{"compound": "ordered Sn₀.₅Si₀.₅O₂(100) surface", "space_group": "P4̄2₁m", "system": "4.5 Å thick", "method": "DFT (PBEsol)", "conduction band minimum below the vacuum level [eV]": 5.4}
{"compound": "LiFeP", "space_group": "P4/nmm", "system": "neutral Fe vacancy, 24-atom cell", "method": "DFT (PBEsol)", "mean outward relaxation of the nearest neighbours around the defect [Å]": -0.028, "maximum displacement of a host atom from its unrelaxed position [Å]": 0.042}